First-principles data

- Ge2O8SiSn in Cmm2, no. 35: HSE06+D3(BJ) calculated widest gap near the Fermi level 3.283 eV, calculated gap between filled and empty levels 3.283 eV
- CuAlSi2O6 in C2/c, Hg substituting for Al, 1 in 4: B3LYP calculated widest gap near the Fermi level 2.390 eV, calculated gap between filled and empty levels 0.000 eV, net spin moment of the cell 1 μB, largest spin moment on one atom 0.418 μB